Calculated properties

According to HISS, missing O atom near the interface of amorphous ZrO2 with amorphous Al2O3 (2.0 Å from interface 1 in a-ZrO2, coordinated by 3 Zr) (remark: one site in one model; the glass itself may hold the carrier; not converged with the cell's size; the same calculation in HSE06 missed its lab check) has a (0/-1) charge transition level above the VBM of amorphous ZrO2 of 5.27 eV and a (-1/-2) charge transition level above the VBM of amorphous ZrO2 of 5.49 eV.